First-principles data

According to rev-vdW-DF2, hexagonal ZrWSn$_2$S$_4$ (P$\bar{6}$m2, #187) (+2.25% biaxial strain in the (0001) plane, other dimensions held) has an average nearest-neighbor distance of 2.545 Å, a shortest bond length from Zr to its first coordination sphere of 2.567 Å and a largest Zr–ligand distance in the first coordination shell of 2.567 Å.
According to PET-OMat-S (machine-learned potential), hexagonal CrFeGe (P$\bar{6}$2m, #189) (remark: doubtful: it relaxed to a cell whose proportions differ from the given one's by over 8%) has a G$_H$ of 67.36 GPa, a modulus of elasticity (Hill average) of 169.1 GPa, an elastic stiffness c11 of 207.8 GPa, an elastic stiffness c12 of 49.75 GPa, an elastic stiffness c13 of 93.20 GPa and an elastic stiffness c33 of 149.0 GPa.
According to PET-MAD-S 1.6 (machine-learned potential), NbAl5 (P6322) (+0.8% uniaxial strain along [0001]) has a lowest q = 0 optical phonon frequency ν$_{opt}$ (minus sign if imaginary) of 121.6 cm-1.
At the r²SCAN level, monoclinic PbSi$_3$C$_2$Ge$_2$ (Pm, #6) (at 20 GPa) shows a unit cell dimension a of 4.766 Å, a cell parameter along the b axis of 3.002 Å, a density ρ of 6.807 g cm⁻³, an average nearest-neighbor distance of 2.019 Å and a mean distance between the Pb site and its first-shell neighbors of 2.312 Å.
At the r²SCAN level, tetragonal MgGeO$_2$ (P4mm, #99) (on the lattice of MgSnO2) shows a calculated electronic band gap of 1.83 eV.
At the PET-OMat-S (machine-learned potential) level, orthorhombic ordered Ta$_{0.5}$Nb$_{0.5}$As$_{0.5}$P$_{0.5}$ (Imm2, #44) shows a formation energy per atom of -0.77 eV/atom.
According to GGA-PBE, orthorhombic disodium tungstate (Cmcm, #63) has a density ρ of 4.392 g cm⁻³, an average nearest-neighbor distance of 1.948 Å, a unit cell dimension a of 6.353 Å, a cell parameter along the b axis of 9.637 Å, a cell parameter along the c axis of 7.256 Å and a ⟨d$_{NN}$⟩ (W site, 4-fold coordination) of 1.794 Å.
At the r²SCAN level, cubic ordered HTa$_{0.5}$Nb$_{0.5}$Se$_3$ (Fm$\bar{3}$m, #225) (at 4 GPa) shows a mean atomic volume of 23.7 Å3/atom.
According to r²SCAN, rhombohedral YSc$_2$Al$_2$N$_5$ (R3m, #160) (+1.5% biaxial strain in the (10-10) plane, other dimensions held) has a calculated electronic band gap of 0.66 eV.
At the GGA-PBE level, Mn2SeTe (C222) (remark: doubtful: it includes the strain energy of another functional's geometry) shows a formation energy per atom of -0.25 eV/atom.
According to GGA-PBEsol, NiSi (Pmmn) (+2.4% biaxial strain in the (010) plane) has a largest Ni–ligand distance in the first coordination shell of 2.398 Å and a perpendicular strain ε$_⊥$ along the (010) normal of -3.095 %.
According to GGA-PBE, tetragonal RhNiAl$_2$ (P4/mmm, #123) (+2.4% uniaxial strain along [001]) (remark: without LO-TO splitting) has a highest phonon wavenumber at q = 0 (without LO–TO splitting) of 368 cm-1.